When the H–Ca pair (neutral atoms, isolated) (lowest electronic state found, classical scattering, repulsive part of the potential, vs. center-of-mass energy) is calculated with scalar-relativistic MP2 (remark: not checked against measurements; less sure, as one determinant describes the pair poorly), the momentum-transfer cross section at 100 eV is 0.841 Å², the momentum-transfer cross section at 300 eV is 0.353 Å², the momentum-transfer cross section at 1000 eV is 0.102 Å² and the momentum-transfer cross section at 3000 eV is 0.0267 Å².

When Ru(0001) with adsorbed CFC(O)O is calculated with rev-vdW-DF2, the minimum adsorbate–surface O–Ru distance is 2.00 Å, the minimum adsorbate–surface C–Ru distance is 2.08 Å, the largest O-C bond length inside the adsorbate is 1.34 Å, the d(C–C) in the adsorbate is 1.51 Å and the internal C-F bond length of the adsorbate is 1.42 Å.